DFT results

Formula; Symmetry; System; Method; Remark; Lowest optical-branch frequency at the BZ center (negative for an imaginary mode) [cm⁻¹]
cubic perovskite BaMoO₃; -; -; PBEsol; -; 138.7
HfO₂; P4₂/nmc, tetragonal; +4.5% [001]/[100] shear strain; PBEsol; doubtful; 101.3